r2SCAN+rVV10 run on bixbyite-structure Y2O3(111) after fluorination, 9.3 F·nm⁻², etch step *YF3 + HF(g) → *YF3-F + H (on 1 O), where F is shared with Y (HF splitting its H-F bond), cell area 1.94 nm² (remark: the surface has many forms, and lower ones may exist) finished: Y-F distance at the transition state (a bond that the reaction forms) = 2.75 Å, scissile F–H bond length in the transition structure = 0.96 Å